Calculated properties

AM05 predicts that SrTe₃ (space group P4̄2₁m) has a ΔHf of -0.87 eV/atom.
DFT-PBEsol predicts that GdNbS₄ (space group C2/c) has a ΔHf of -1.37 eV/atom.
MACE-MPA-0 (machine-learned potential) gives TiMo₃S₄Se₄ (space group P3m1) (remark: doubtful: it includes the strain energy of another functional's geometry) a ΔHf of -0.81 eV/atom.
DFT-PBEsol gives ordered Fe₇Al₀.₅Ga₀.₅ (space group Cmmm) a ΔHf of -0.06 eV/atom.